Task: estimate the r2SCAN+rVV10 result for YBiCl6 (R3).
Answer: cell volume per atom 30.4 Å^3/atom

Task: estimate the r2SCAN meta-GGA result for TlYO3 (R-3).
Answer: ΔH_f -2.27 eV/atom

Q: What does r2SCAN+rVV10 give for SrThOS2 (P4/nmm)?
A: The ΔH_f is -2.92 eV/atom.

Q: What does r2SCAN meta-GGA give for Sb3O4Cl (P2/c)?
A: The net magnetic moment μ is 0.00 Bohr magnetons per atom.

Task: estimate the r2SCAN meta-GGA result for Ir7Al (P4/mmm).
Answer: mass density 20.22 g/cc, energy above the convex hull of competing phases 72 meV per atom, cohesive energy 6.87 eV/atom and D(E_F) 0.75 per eV per atom

Task: estimate the r2SCAN meta-GGA result for ScRh3B (Pm-3m).
Answer: mass density 8.84 g/cc, energy above the convex hull of competing phases -30 meV per atom, cohesive energy 6.11 eV/atom and D(E_F) 0.68 per eV per atom

Task: estimate the RPBE result for MnCo5Ge2 (100) (P4/mmm).
Answer: RPBE-calculated hydrogen adsorption energy ΔE_H* -0.64 eV, RPBE-calculated nitrogen adsorption energy ΔE_N* -0.68 eV and hydrogen adsorption energy minus nitrogen adsorption energy calculated with the RPBE functional 0.04 eV

Task: estimate the PBE hop and exchange barriers with kinetic Monte Carlo result for Cu grown on −2%-strained Pd(100) at 470 K and a deposition rate of 0.65 ML/s.
Answer: atoms exchanged into the seed 0.4 %

Task: estimate the r2SCAN meta-GGA result for BiICl2 (P-1).
Answer: effective mass of electrons 0.97 m0

Task: estimate the r2SCAN meta-GGA result for LaY2Cu3Si3 (P-6m2).
Answer: mass density 5.61 g/cc, energy above the convex hull of competing phases 4 meV per atom, cohesive energy 4.92 eV/atom and D(E_F) 0.39 per eV per atom

Task: estimate the r2SCAN meta-GGA result for LiAlSi2N4 (I-42m).
Answer: cell volume per atom 9.5 Å^3/atom

Q: What does r2SCAN+rVV10 give for SrCl2·2H2O (C2/c)?
A: The net magnetic moment μ is 0.00 Bohr magnetons per atom.

Task: estimate the r2SCAN meta-GGA result for RuRh2Ge2 (P-3m1).
Answer: cell volume per atom 15.0 Å^3/atom

Task: estimate the r2SCAN meta-GGA result for YRhAs (210) (Pnma).
Answer: work function 3.81 eV

Q: What does G₀W₀@r2SCAN give for AcAsO4 (P21/c) (start: r²SCAN)?
A: The minimum direct G0W0 band gap (r2SCAN starting point) is 7.18 eV and the lowest direct bandgap relative to the fundamental bandgap (one-shot GW from r2SCAN) is 0.15 eV.

Task: estimate the VASP (PBEsol) result for an InAs–GaAs alloy (47% GaAs) with carbon doping of 10^16.1 cm⁻³, grown at 500 °C (anion share 0.5, hydrogen pressure 10^−1 bar) and post-annealed at 400 °C (remark: an upper limit).
Answer: log10 concentration at the solubility limit (at./cm³) 10.00